DFT results

compound & space group & case & method & mean screening shift of Pd 3d5/2 [eV] \\
\hline
ThPdBi & F-43m & element: Pd & DFT (r2SCAN) & 0.77 \\